According to ωB97M-V//ωB97X-D3(BJ), the gas-phase ion-pair formation e⁻ + Hf(OMe)4(OH2) → Hf(OMe)4⁻ + H2O⁺ + e⁻ (remark: not checked against measurements) has a thermochemical threshold energy at 0 K of 13.69 eV.
According to PBEsol on r2SCAN geometries, interstitial Ir in amorphous Ta36Si14N50 (relaxed from the largest voids, mean over sites) (remark: the same calculation in r2SCAN missed its lab check; a learned potential made the glass; the glass settled further at some sites; single hops understate the barrier to diffusion) has a barrier of the easiest single hop of 1.63 eV and a solution energy at the easiest hop's saddle (against bulk Ir) of 1.82 eV.
At the r2SCAN on HSE06 geometries level, an Y substitutional on Hf (Y_Hf) in monoclinic HfO2 [P2_1/c, no. 14] (charge +1, spin 1, about C1 symmetry, nucleus: Y with 7 O at 2.17 to 2.36 Å, part of the defect, 2.36 Å from the atom with the most spin) (remark: a lower, rearranged state exists) shows a net spin on the atom (in its Voronoi cell) of -0.003 electrons.
According to r2SCAN+rVV10, the W_3 cluster on H-terminated 4H-SiC(0001) (one H per top-layer Si atom) (lowest form found, including any reaction with the surface) (remark: this method missed its lab check; it reacts with the surface, and a lower structure may well be missing) has a binding energy per atom against isolated adatoms (positive if bound) of 2.02 eV, an energy per atom relative to the bulk metal of 3.52 eV and a binding energy per atom against free atoms (positive if bound) of 4.84 eV.
According to ωB97M-V//ωB97X-D3(BJ), the gas-phase dissociative ionization e⁻ + Ge(OH)(dmamp) → Ge(OH) + dmamp⁺ (rearranged) + 2 e⁻ (dmamp: 1-dimethylamino-2-methyl-2-propoxo) (remark: not checked against measurements) has a thermochemical threshold energy at 0 K of 9.14 eV.
According to r2SCAN-D4/SMD//B3LYP-D4, the aqueous Ga(OH)2(H2O)-NH2 + OH⁻ reaction (Ga–N cleavage, GaN cluster model) (3 further explicit waters, etchant at 1 mol/L, hydrolysis) (remark: this method missed its lab check; the change with temperature is unreliable; the metal has fewer neighbors than in many solids, so may react far more easily than its film; the metal may hold too few waters; ωB97M-V's barriers on metals are below measured ones) has a log10 of the Eyring rate per bond in s⁻¹ (80 °C, 1 mol/L of etchant) of 11.6.
At the RPBE//rev-vdW-DF2 level, the dissociation of MoO(NH)* into MoO* and NH* on Mo/N-terminated β-Mo2N(001) (remark: this method puts whole depositions too far uphill) shows a reaction energy (each species adsorbed separately) of 1.09 eV.
At the HSE06 on r2SCAN geometries level, an H atom (of a hydroxyl; nearest O at 1.048 and 1.47 Å; its O has In at 2.17 Å (which has 6 O), In at 2.19 Å (3 O)) at interstitial H (charge -1; as a hydroxyl; nearest metals Ga at 2.2 Å, In at 2.6 Å, In at 2.6 Å, Zn at 2.9 Å and In at 3.4 Å) in a-InGaZnO4 (cooling rate 270 K/ps) (remark: such values missed their lab check, which had only other elements; a learned potential made the glass; it may ionize in a larger cell; metals trap two of the electrons, and in HSE06 such forms are almost never as stable as charge +1) shows a quadrupole coupling C_Q of ²H of 0.105 MHz and a field-gradient asymmetry η of 0.23.
At the r²SCAN level, oxygen interstitial (O_i) in a-In-Ga-Zn-O with In:Ga:Zn = 4:1:1 (charge -1, with O bonded to In at 2.14 Å, In at 2.17 Å, In at 2.18 Å, In at 2.62 Å) (remark: a learned potential made the glass) shows a Bader charge of that O of -1.03 e.
According to ωB97M-V/SMD//B3LYP-D4 with no outer waters, aqueous-phase [Zn(SO3)(H2O)5] (octahedral, singlet, ligand bound by 1 O; ligand, in any protonation state: sulfite) has a HOMO energy of -8.581 eV, a LUMO energy (may be a diffuse state) of 0.530 eV, a continuum solvation energy of -260.2 kJ/mol and a dipole moment of 20.38 D.
According to optB88-vdW//rev-vdW-DF2, *CH3C(CH3)CH3 → *CH3C(CH2)CH3 + *H over Ru(0001) (remark: not checked against measurements) has a reaction energy (each species adsorbed separately) of -0.64 eV.
According to GGA-PBEsol, Y-substituted Pbca Hf0.5Zr0.5O2 (antipolar orthorhombic), Y/(all cations) = 6.25%, compensating O vacancy site fraction = 1.56% (clamped to the polar phase's (111) plane at -1% biaxial strain, in its own lowest orientation, one quasi-random Hf15Zr15Y2O63 cell) (remark: not checked against measurements) has a shortest edge of the pseudocubic cell of 5.008 Å, a middle edge of the pseudocubic cell of 5.071 Å and a longest edge of the pseudocubic cell of 5.225 Å.